We ran r²SCAN on HfPt8(100) surface (space group I4/mmm) (slab thickness = 8.4 Å) and found that its mean nearest-neighbour distance is 2.730 Å, its geometric slab thickness excluding atomic radii is 7.013 Å and its minimum atomic pair distance r_min is 2.716 Å.